Simulation summary

Crystal, Space group, System, Method, Remark, Result
orthorhombic BaLaNO, "Pca21, #29", "(100) slab, 11.1 Å film", HISS, -, theoretical lowest direct band-gap energy E_dir 1.679 eV
rhombohedral La3Y5S8, "R-3m, #166", "neutral vacant sulfur site (next to 3 La and 3 Y), 32-atom cell", DFT (r2SCAN), -, mean radial displacement of the defect's first coordination shell (positive outward) 0.020 Å; maximum host-atom displacement 0.034 Å
Sc3RuAl3Sn2, P-62m, "(10-10) surface, 6.0 Å film", r2SCAN+rVV10, -, electronic density of states near the Fermi level (within about 0.2 eV) 0.679 states/eV per atom
tetragonal Ag6ZnGa, "P4/mmm, #123", "substitutional germanium impurity at the gallium site, 1 in 4", GAM, doubtful: it includes the strain energy of another functional's geometry, energy of substitution 0.6 eV
orthorhombic Rh5PtAl6, "Cmmm, #65", -, DFT (PBEsol), -, electronic density of states near the Fermi level (within about 0.4 eV) 0.314 states/eV per atom
tetragonal TiCoAgAl, "P4mm, #99", "neutral antisite aluminum on the silver sublattice, 32-atom cell, from the pure elements", r2SCAN+rVV10, doubtful: it includes the strain energy of another functional's geometry, defect formation energy -1.3 eV
monoclinic ordered Si0.5Sn0.5, "P2/m, #10", "neutral vacant silicon site (site 3 of 3), 24-atom cell, Sn-rich", hybrid DFT (HSE06), doubtful: it includes the strain energy of another functional's geometry, defect formation energy 0.9 eV
Ca3Ni8In, R3m, -, AM05, -, electronic density of states near the Fermi level (within about 0.4 eV) 0.898 states/eV per atom
hexagonal Y6Ga2Al, "P-62m, #189", "(10-10) slab, 6.7 Å film", DFT (PBEsol), -, work function Φ 3.1 eV
trigonal ScHfN, "P3m1, #156", "neutral vacant scandium site, 27-atom cell", DFT (r2SCAN), -, electronic density of states near the Fermi level (within about 0.4 eV) 0.660 states/eV per atom
MgZrAg, -, "(110)-oriented slab, about 12 Å thick (on the ordered crystal's own axes), with Cu for the outermost Ag", hybrid DFT (HSE06), -, theoretical band-gap energy 0.0 eV
hexagonal HfCoAl, "P-62m, #189", "(10-10) slab, 11.8 Å film", DFT (r2SCAN), -, work function Φ 4.1 eV
ThCr2Si2-type NdCo2P2, -, -, SevenNet-0 (machine-learned potential), -, formation energy from the elements -1.0 eV per atom
NbMo3As6, Cm, "neutral B interstitial, 30-atom cell", DFT (r2SCAN), -, maximum host-atom displacement 0.225 Å
rhombohedral KNa2BiBr6, "R3, #146", -, HISS, -, theoretical widest DOS gap near the Fermi level EF 4.890 eV; theoretical electronic gap between occupied and empty levels 4.890 eV
zinc gallate spinel, -, "substitutional selenium impurity at the zinc site, 1 in 4", DFT (PBEsol), -, energy of substitution 4.7 eV
Rh3Co7, Amm2, "(110) surface, 5.8 Å film", hybrid DFT (HSE06), doubtful: it includes the strain energy of another functional's geometry, surface energy 1.6 J/m²
orthorhombic Sr2Ir4InGe3, "C222, #21", "substitutional silicon impurity at the germanium site (4-fold site), 1 in 9", PET-OMAD-S (machine-learned potential), -, energy of substitution -0.3 eV
tetragonal Cu2NiAsS4, "I-42m, #121", "(100) slab, 13.0 Å film", hybrid DFT (HSE06), -, electronic density of states near the Fermi level (within about 0.2 eV) 0.210 states/eV per atom
monoclinic NiAgSe3, "C2/m, #12", -, DFT (PBEsol), -, Debye temperature derived from elastic moduli 222.9 K
monoclinic Rb2CaZn2Se3S, "Cm, #8", -, DFT (r2SCAN), -, Debye temperature derived from elastic moduli 225.7 K
B20 nickel monosilicide, -, "substitutional gold impurity at the silicon site, 1 in 16", r2SCAN+SOC, -, energy of substitution -0.3 eV
monoclinic BAl3N2As2, "Cm, #8", -, DFT (PBEsol), -, electronic density of states near the Fermi level (within about 0.4 eV) 0.060 states/eV per atom
triclinic BaSiTe3, "P-1, #2", -, PET-OMAD-S (machine-learned potential), -, cell volume per atom 35 A^3/atom